Task: estimate the B3LYP-D4/C-PCM with no outer waters result for the [Ir(NH3)4(H2O)2]⁴⁺ ion in water (octahedral coordination, spin doublet).
Answer: shortest bond length from Ir to ammonia 2.048 Å, longest bond length from Ir to ammonia 2.107 Å and length of the Ir–O(aqua) bond 2.016 Å